Calculated properties

compound & space group & case & functional & remark & result \\
\hline
migration of Al atoms through the bulk ruthenium lattice & - & - & PBEsol & the same calculation in r2SCAN missed its lab check & vacancy-mediated migration barrier of substitutional Al on Ru sites, as an Al–vacancy pair 2.23 eV \\
a-In–Ga–Zn–O with cation ratio In:Ga:Zn = 2:3:1 & - & O atom (neighbours Ga at 1.80 Å (which has 5 O), In at 2.03 Å (6 O), In at 2.11 Å (6 O); 3.92 Å from the defect) at an O vacancy (charge 0; the missing O was bonded to 1 In, 1 Ga and 2 Zn; nearest metals Ga at 1.3 Å, Zn at 1.8 Å, Zn at 1.9 Å, In at 2.4 Å and In at 3.3 Å), spectral broadening 1 eV, measured ZnO peak used as the energy calibration standard & r2SCAN with a full core hole & such values missed their lab check; a learned potential made the glass & O K-edge absorption onset at a cross section of 0.25 Mb 532.28 eV; E$_{centroid}$ (O K-edge XAS, 528–548 eV) 538.91 eV; E$_{peak}$ (O K-edge XAS, peak 1 of 3) 533.6 eV; position of the 2nd of 3 oxygen K-edge absorption peaks 538.0 eV; position of the 3rd of 3 oxygen K-edge X-ray absorption peaks 545.8 eV \\
a shorted capacitor of wurtzite Al0.75Sc0.25N (0001) between V(110) electrodes & - & 8 cation planes thick, ordered alloy with zigzag chains of the rarer cation, bcc V strained to fit the film, single domain, at the interface that the polarization points toward & r2SCAN+rVV10 & not checked against measurements; the electrode is strained by up to 5.3%; an interface reacted & distance along the interface normal from the film's last cations to the 1st electrode layer 2.34 Å; buckling of the first electrode layer 0.66 Å; net charge of the nearer electrode half by Bader partitioning, normalised to interface area 3.85 e/nm²; average net Bader charge of the outermost N in the film -2.13 e; maximum height of the film's N atoms above its outermost cation plane 2.18 Å \\
monoclinic (P21/c) ZrO2 with Al on 12.5% of the cation sites and compensating vacancies on 3.12% of the O sites & - & clamped to the polar phase's (001) plane at -2% biaxial strain, in its own lowest orientation, one quasi-random Zr28Al4O62 cell & r2SCAN+rVV10 & - & Al effective coordination number 5.5; average bond length of Al 1.911 Å; Zr effective coordination number 6.4; average bond length of Zr 2.114 Å; O effective coordination number 3.2; average bond length of O 2.081 Å \\
amorphous Ga-Zn oxide (Ga:Zn = 2:1) & - & Ga atom (bonded to 4 O; 3.67 Å from the defect) at interstitial H (charge -1; as H on metal; nearest metals Ga at 1.6 Å, Zn at 1.9 Å, Ga at 3.0 Å, Ga at 3.3 Å and Ga at 3.6 Å) & r2SCAN & such values missed their lab check; a learned potential made the glass; usually not the lowest form at this charge; includes a lasting rearrangement of the glass; the sign means little, as η is near 1 & gallium-71 quadrupolar coupling C_Q 11.8 MHz; electric field gradient asymmetry parameter 0.95 \\
clean TiN(100) surface & - & Si atom (bonded to 2 F, and to N of the surface) of intact adsorbed SiF2, adsorption density 0.86 nm⁻² & PBEsol ΔSCF on r2SCAN+rVV10 geometries & not checked against measurements & XPS chemical shift of Si 2p3/2 vs. Si bonded to 2 F in SiF$_2$(g) (adsorbate-free surface work function added) -5.90 eV \\
CHCHC_ads on rhodium (100) & - & - & RPBE//rev-vdW-DF2 & the same calculation in rev-vdW-DF2 missed its lab check & E$_{form}$ using CH$_4$ gas and H$_2$ gas as references 4.06 eV \\
a-SiO$_2$ (1 OH : 6 Si) with a single Ir interstitial & - & net charge +2, mean of per-cell minimum-energy sites & r2SCAN & the glass is a bond-switching model & Q$_B$(Ir) 1.15 e; total magnetic moment 1 Bohr magnetons \\
4H-SiC & P6$_3$mc, #186 & Sc$_\text{Si}$–Si$_\text{C}$ pair, 4H, charge 0, S = 1/2, quasi-cubic C and Si sites, approx. C_3v symmetry & DD-PBE0 on HSE06 geometries & - & sum of C atomic spin populations 0.25 electrons; sum of Sc atomic spin populations 0.16 electrons; sum of Si atomic spin populations 0.59 electrons \\
a 4-atom Re cluster on α-cristobalite SiO2(101) with 4.9 F per nm² & - & unreacted with the surface & rev-vdW-DF2 & the same calculation in r2SCAN+rVV10 missed its lab check; rests on an intact structure that is metastable against reacting with the surface & E(heaped or upright) − E(flat-lying) -0.03 eV \\
interstitial hydrogen near the interface of amorphous Al$_2$O$_3$ on ($\bar{2}$01) β-Ga$_2$O$_3$ & - & 0.2 Å into the β-Ga2O3 from interface 1, bonded to 1 O at charge +1, bonded to 3 Al at charge -1, Fermi level at the VBM of β-Ga2O3, against H2 molecules & HSE06 & one site in one model; its depth differs with its charge; not checked against measurements & formation energy of the defect with charge q = +1 -3.43 eV \\
ZrB2 & P6/mmm & V migration by the interstitial mechanism & r2SCAN & - & QTAIM (Bader) net atomic charge of V at the saddle point 0.37 e; transition-state vanadium magnetic moment 0.36 Bohr magnetons; saddle-point relaxation volume 21.4 Å³; d$_{min}$(V-B) at the TS 1.86 Å; d$_{min}$(V-Zr) at the TS 1.96 Å \\
amorphous GaZnO_x (Ga/Zn = 1/1) & - & O atom (bonded to 2 Ga and 1 Zn; 3.64 Å from the defect) at an O vacancy (charge 0; the missing O was bonded to 2 Ga and 1 Zn; nearest metals Ga at 1.5 Å, Ga at 1.7 Å, Ga at 3.5 Å, Ga at 3.6 Å and Zn at 3.6 Å) & HSE06 on r2SCAN geometries & such values missed their lab check; a learned potential made the glass; includes a lasting rearrangement of the glass & ¹⁷O C_Q 5.63 MHz \\
initially bare GaAs(110), after adsorbing 8.9 F per nm² & - & 1.35 nm² cell & r2SCAN+rVV10 & a rebuilt layer, which a real surface needn't reach & number of severed backbonds in the slab cell 12 \\
clean β-Si$_3$N$_4$(0001) surface & - & C atom (in CH3; bonded to 3 H, and to Si of the surface) of reacted SiHMe3 (split into C2H7Si (on N and Si) and CH3 (on Si)), adsorption density 0.67 nm⁻² & r2SCAN ΔSCF on r2SCAN+rVV10 geometries & not checked against measurements; the surface is metastable, as it has a lower form; other products may be lower & core-level C 1s binding-energy shift (relative to C bonded to 3 H and Si in gaseous SiHMe3) -0.68 eV; initial-state part of the C 1s shift (relative to C bonded to 3 H and Si in gaseous SiHMe3) 0.68 eV; final-state (screening) part of the C 1s shift (relative to C bonded to 3 H and Si in gaseous SiHMe3) -1.36 eV \\
monoclinic ZrO2 & P21/c & Pd on Zr's site, charge -1, spin 1/2, about C1 symmetry, nucleus: O with 1 Pd at 1.97 Å and 2 Zr at 2.03 to 2.13 Å, 1.97 Å from the atom with the most spin & HSE06 & - & ¹⁷O isotropic hyperfine coupling constant -13.3 MHz; uniaxial hyperfine constant b of the oxygen-17 nucleus (A∥ = a + 2b) -3.49 MHz; eQV_zz/h at the ¹⁷O nucleus -5.93 MHz; asymmetry parameter η 0.18; Voronoi atomic spin population ρ 0.017 electrons; atomic s spin population ρ$_s$ (PAW sphere) 0.002 electrons \\
HfSiO$_4$ & I4$_1$/amd, #141 & Zn$_\text{Hf}$ defect, charge -1, spin 1/2, about Cs symmetry, nucleus: Si with 4 O at 1.57 to 1.67 Å, 1.67 Å from the atom with the most spin & DD-PBE0 on HSE06 geometries & this charge is never the stable one & Voronoi atomic spin population ρ -0.014 electrons \\
hydroxylated α-Al2O3(0001), with 15.3 bridging OH per nm² & - & band of the Ru-C stretch of CH bonded to two C and Ru (mixed with the skeletal bend at CH bonded to two C and Ru; the lower in wavenumber of 2 such; one mode per cell) at the reacting site after the step Ru(chd)(CO)3 → Ru(chd)(CO)2* + CO (chd = 1,3-cyclohexadiene), 1.4 nm² cell & PBEsol & the product may have lower forms & average length of the stretching bonds 2.186 Å \\
hydrogen transfer to the surface (SiH$_2$Cl$_2$* → SiHCl$_2$* + H*) on Si-terminated C54-TiSi$_2$(111) with an initial I adatom density of 5.9 nm⁻² & - & 1.36 nm² of surface per periodic cell & r2SCAN+rVV10//rev-vdW-DF2 & the same calculation in rev-vdW-DF2 missed its lab check on clean surfaces' barriers; the surface itself rearranges; the layer rearranges into a lower form than its reference; the layer has a lower arrangement that the search missed; counts from the reactant's rearranged layer; the top may be too high, as its layer is in a higher form than the reactant's & activation barrier relative to the adsorbed reactant 1.12 eV \\
polar orthorhombic HfO$_2$ & Pca2$_1$, #29 & Ta$_\text{Hf}$–Y$_\text{Hf}$ pair, charge +1, spin 1/2, about C1 symmetry, nucleus: Hf with 7 O at 2.03 to 2.28 Å, 4.53 Å from the atom with the most spin & DD-PBE0 on HSE06 geometries & the electron may be partly the host's own & Voronoi atomic spin population ρ 0.001 electrons \\
hydrogenated amorphous silicon carbide (SiC:H) with 42% H (modelled as Si40C44H60) & - & reaction Si-Si + CH3OH → Si-OCH3 + H-Si of one molecule with one Si-Si bond, at one 2.38 Å bond picked as typical, with the attacked Si bonded to 3 C and 1 Si, and the leaving Si to 3 C and 1 Si at angles of 97°, 109° and 115° to the bond & PBE0-D3(BJ) on r2SCAN+rVV10 geometries & the glass is a bond-switching model & computed HOMO–LUMO gap at Γ of the initial molecule-free cell 4.67 eV; computed reactant-state energy gap of the cell at the Gamma point (molecule alongside) 4.67 eV; computed transition-state band gap at Γ 4.14 eV; computed band gap E$_g$ of the simulation cell (Γ point, product) 4.69 eV \\
interstitial Sr atom in porous organosilicate glass (SiCOH) with two methyls per three Si atoms & - & charge state q = +1, electron chemical potential at midgap, average over the cells' most stable sites & r2SCAN & not checked against measurements; the glass is a bond-switching model & solution energy relative to bulk Sr -0.39 eV; E$_{sol}$ vs. isolated Sr atom -2.22 eV \\
Ni interstitial in a-Ta$_3$N$_5$ & - & charge state q = +1, electron chemical potential at midgap, average over the cells' most stable sites & HSE06 on r2SCAN geometries & not checked against measurements; a learned potential made the glass & E$_{sol}$ vs. isolated Ni atom -4.20 eV \\
gas-phase reaction CoCp(CO)2 + Si(OH)(OSiH3)3 → Co(OH)(CO)2 + Si(OSiH3)3(cyclo[CHCHCHCHCH]) & - & second reactant: a molecular model of a lone silanol; surface modeled: silica & PBE0-D3(BJ)//ωB97X-D3(BJ) & not checked against measurements & enthalpy change of the reaction at 298 K 215.6 kJ mol⁻¹ \\